crystal, symmetry, functional, permittivity at 633 nm (ε1), permittivity at 633 nm (ε2)
trigonal La2P3Sc, P-3m1, DFT (r2SCAN), 9.1, 9.6